DFT results

We ran RPBE on Ge diffusion along the Σ5(310)[001] STGB in fcc Au (remark: the same calculation in r2SCAN missed its lab check; may depend on the cell's width) and found that its migration barrier of the Ge interstitial or interstitialcy (along [001]) is 0.35 eV and its migration barrier of the Ge interstitial or interstitialcy (along [1-30]) is 0.52 eV.